| formula | space group | case | theory | result |
|---|---|---|---|---|
| ordered CsGeCl1.5Br1.5 | Cm | at 0.5 GPa | DFT (PBE) | volume per atom 34 A^3/atom |
| Pd3Ru2PtSi3 | Amm2 | -1% biaxial strain in the (001) plane | DFT (PBE) | volume per atom 14 A^3/atom |
| molybdenum dioxide | P42/mnm | on the lattice of HfO2 | DFT-LDA | electronic density of states near the Fermi level (within about 0.2 eV) 0.940 states/eV per atom |
| Bi2SSeTe | - | freestanding sheet, -0.75% biaxial strain in its plane | PET-OMat-S (machine-learned potential) | lowest zone-centre optic mode frequency (negative when imaginary) 39.94 cm^-1 |